Computed values

a free-standing (-111) film of 6 cation layers cut from monoclinic (P21/c) ZrO2 (with 2 H2O taken up on each face, doped with 1 Ti for Zr per 44 Å² cell, dopants in the middle layers) was studied in r2SCAN on r2SCAN+rVV10 geometries (remark: not checked against measurements), where its solution energy (taking up rutile TiO2 and giving off monoclinic ZrO2) equals 0.382 eV per Ti.